Calculated properties

CaH2P4O12 [P21/c] by r2SCAN → electron density-of-states effective mass 0.55 mₑ, NC (300 K) 1e+19 per cm³, ΔE to next CB 1.21 eV, mh* 11 mₑ, hole DOS effective mass 9.5 mₑ, Nv at room temperature 7.3e+20 per cm³
AsCu₄La₂P₃ [P-4m2] by r2SCAN → atomic volume 17 Å3/atom
AgF₆Nb [C2/m] by r2SCAN → average volume of silver atoms by Bader partitioning 20.7 Å³, average volume of niobium atoms by Bader partitioning 8.5 Å³, average volume of fluorine atoms by Bader partitioning 16.1 Å³
bcc Tl by r2SCAN → reflectance at a wavelength of 450 nm 78 %, reflectance at a wavelength of 550 nm 73 %, reflectance at a wavelength of 633 nm 73 %, reflectance at a wavelength of 650 nm 73 %
Fe₇P₄ [P-6m2] by r2SCAN → Drude plasma frequency 0.98 eV, Fermi velocity vF (rms) 1.16 ×10⁵ m/s, λ × ρ0 64.7 ×10⁻¹⁶ Ω m², smallest principal plasma frequency 0.89 eV, maximum plasma frequency 1.02 eV, ρ × λ (best axis) 59.3 ×10⁻¹⁶ Ω m²
SrScRh2 [P4/mmm] by r2SCAN → reflectance at a wavelength of 450 nm 39 %, reflectance at a wavelength of 550 nm 46 %, reflectance at a wavelength of 633 nm 52 %, reflectance at a wavelength of 650 nm 53 %
IrPt₃Sc₄ [Pmmm] by r2SCAN → heat of formation -1.2 eV/atom
CaCl₂H₂Sr [P4mm] by r2SCAN → me* (∥ ab) 0.51 mₑ, electron effective mass along c 0.91 mₑ